Calculated properties

According to r²SCAN+rVV10, a rearranged form of bare β-Si3N4(0001), after adsorbing 5.3 H per nm² (1.50 nm² cell) (remark: a rebuilt layer, which a real surface needn't reach; from a provisional projection) has a pre-modification mean ICOHP of the back bonds to N that survive, at surface Si that becomes bonded to 1 added H of -8.61 eV and a final-state average ICOHP of the unbroken back bonds to N of surface Si atoms having 1 added H neighbors of -7.61 eV. According to ωB97M-V//ωB97X-D3(BJ), the gas-phase ion-pair formation e⁻ + SbCl2(NHtBu) → SbCl2⁻ + NHtBu⁺ (rearranged) + e⁻ (remark: not checked against measurements; a ground state's spin is unsure) has a 0 K thermochemical threshold energy of 5.72 eV. According to DFT-r2SCAN, Ti diffusion in Ir (bulk) (remark: this method missed its lab check) has a Q = E_f + Em (E_f = 0 if no defect must form) of 4.43 eV. According to r²SCAN+rVV10, the band of the Al-O stretch of OH bonded to Al and Mo (one mode per cell) at the reacting site after the step O-H* + MoO2Cl2 → O-MoO2Cl* + HCl on AlN(10-10), with one OH on each top Al and one H on each top N (0.9 nm² cell) (remark: the product may have lower forms) has a wave number (harmonic) of 755 cm^-1 and a harmonic band position after H → D exchange of 761 cm^-1. According to ωB97M-V//ωB97X-D3(BJ), the gas-phase dissociation Sc(NH2)(OEt)2⁻ → Sc(NH2)(OEt) + OEt⁻ (remark: not checked against measurements) has a dissociation energy at 0 K of 3.54 eV. At the DD-RSH-CAM level, a Sn substitutional on Hf in baddeleyite-type hafnium(IV) oxide (remark: a further charge may be stable) shows a most positive stable charge state of 0.00 e and a lowest stable charge state q of -2 e. According to optB86b-vdW on r²SCAN geometries, La dissolved in Mo3Si (trimolybdenum silicide) in Pm-3n, cubic (rich limits set by the pure elements or spontaneous vacancies, ignoring other compounds) (remark: the same calculation in r2SCAN missed its lab check) has an equilibrium Ea for Mo-vacancy-assisted diffusion from the ground-state site, Mo-rich of 3.92 eV and an equilibrium activation energy for diffusion by the Mo vacancy mechanism, relative to its most stable site (Si-rich limit) of 3.51 eV. According to HSE06 on r²SCAN geometries, an O atom (bonded to 1 In and 2 Ga; 3.45 Å from the defect) at an O vacancy holding one H (charge -1; as H on metal; the missing O was bonded to 1 In and 2 Ga; nearest metals Ga at 1.3 Å, Ga at 2.0 Å, In at 2.2 Å, Ga at 3.5 Å and Ga at 3.6 Å) in indium gallium oxide (amorphous, 1 In per 5 Ga) (remark: such values missed their lab check; a learned potential made the glass; metals trap two of the electrons, and in HSE06 such forms are almost never as stable as charge +1) has a ¹⁷O quadrupolar coupling constant C_Q of 4.64 MHz. According to PBEsol on HSE06 geometries, an O vacancy neighboring a Ta substitutional on Zr in monoclinic zirconium(IV) oxide in P21/c, monoclinic (charge 0, spin 1/2, on the O site with 4 Zr at a mean 2.21 Å, about C1 symmetry, nucleus: Zr with 7 O at 2.04 to 2.27 Å, 3.58 Å from the atom with the most spin) has a Voronoi spin population of the atom of 0.008 electrons. According to binary-encounter-Bethe (BEB) theory on G0W0 levels//ωB97X-D3(BJ), gaseous NbO2F (name: fluorodioxoniobium) (remark: not checked against measurements) has an electron-impact ionisation rate coefficient for Maxwellian electrons at kT = 2 eV of 1e-16 m³/s, an electron-impact ionisation rate coefficient for Maxwellian electrons at kT = 3 eV of 1.1e-15 m³/s, an electron-impact ionisation rate coefficient for Maxwellian electrons at kT = 5 eV of 8.6e-15 m³/s and an electron-impact ionisation rate coefficient for Maxwellian electrons at kT = 10 eV of 5.1e-14 m³/s. At the DFT-HSE06 level, an interstitial H atom neighboring a Si vacancy in 4H-carborundum in P63mc, hexagonal (on the hexagonal site of Si, net spin 2 μB at charge -1 and 1 μB at charge -2, in a metastable form at charge -2) (remark: the spin is unsure) shows a (-1/-2) CTL above the VBM of 2.29 eV and a (-1/-2) CTL below the CBM of 0.85 eV. At the DFT-r2SCAN level, an O atom (bonded to 4 In; 3.60 Å from the defect) at an O vacancy with one H 2.7 Å away (charge -1; as H on metal; the missing O was bonded to 4 In; the metals nearest to the vacant site are In at 1.9 Å, In at 2.3 Å, In at 2.6 Å, In at 2.7 Å and In at 2.8 Å) in amorphous multicomponent oxide with In, Ga and Zn cations in a mole ratio of 3:1:1 (remark: not checked against measurements; a learned potential made the glass; it may ionize in a larger cell; metals trap two of the electrons, and in HSE06 such forms are almost never as stable as charge +1; without the cell's charged background, about 0.2 eV higher per unit of positive charge; with the core hole its sign may differ) shows an initial-state contribution to the O 1s binding energy shift from the average over O atoms in the defect-free film of 0.17 eV and an O 1s binding energy shift in the initial-state approximation, relative to the same atom without the defect of -0.11 eV. At the r²SCAN+rVV10 level, a 6-atom Pd cluster on the bare TiC(100) surface (lowest form found, unreacted with the surface) (remark: this method missed its lab check) shows an Eb/n relative to isolated adatoms (positive = attractive) of 0.47 eV, an adatom detachment energy (one atom, final state an isolated adatom) of 0.73 eV, a mean adsorption energy per atom relative to free atoms (positive = exothermic) of 4.00 eV, an E_frag (4 + 2 atoms, fragments adsorbed) of 0.81 eV and an E_frag (3 + 3 atoms, fragments adsorbed) of 0.98 eV. According to TASK, N-on-O substitutional defect near the amorphous Al2O3/amorphous InGa3Zn2O8 heterointerface (5.2 Å into the amorphous Al2O3 from interface 1, at a site bonded to 4 Al) (remark: one site in one model; not converged with the cell's size; the same calculation in HSE06 missed its lab check) has a +1/0 CTL referenced to the VBM of amorphous InGa3Zn2O8 of 0.50 eV. At the HSE06-D3(BJ)//r²SCAN+rVV10 with a CCSD(T) cluster correction level, the reaction O-H* + InMe3 → O-InMe2* + CH4 (first ligand exchange) on dried amorphous SiO2, with strained, exposed Si and 1.4 free OH per nm² (1.45 nm² cell) (remark: not checked against measurements; may bind too strongly, as part of the slab is held; one patch of a glass that a learned potential made) shows an adsorption energy E_ads of the reactant (negative = exothermic) of -0.93 eV. At the RPBE//rev-vdW-DF2 level, SiH2I2(ads) → SiH2I(ads) + I(ads) over I-precovered (5.2 per nm²) Ni/Si-terminated NiSi(111) (1.16 nm² cell) (remark: the surface itself rearranges) shows a transition-state level on the energy profile, with the gas-phase reactant as zero of 2.67 eV.